Computed values

1. ordered Sr0.5Ca0.5H2 (space group Pmn21): DFT (r2SCAN) mean electron mass 0.91 electron masses
2. SnSi4C5 (space group R3m), +2.25% shear strain between [1-100] and [0001]: LAK mean electron mass 0.41 electron masses
3. rock-salt SrTe (space group Fm-3m), +0.8% biaxial strain in the (001) plane: DFT (r2SCAN) (remark: doubtful) mean electron mass 0.37 electron masses
4. PbTiO3, atomically thin sheet: DFT (LDA) (remark: doubtful) mean electron mass 2.68 electron masses